LDA predicts that trigonal SnGeSi (P3m1, trigonal) has an atomic volume of 24 A^3/atom. PBEsol+D3(BJ) gives tetragonal ZnBeS2 (P-4m2, tetragonal) (at 6 GPa) an atomic volume of 15 A^3/atom. r2SCAN predicts that monoclinic In4N3P (Pm, monoclinic) has an atomic volume of 18 A^3/atom. LDA predicts that rhombohedral CdPdInBa (R3m, rhombohedral) has an atomic volume of 27 A^3/atom.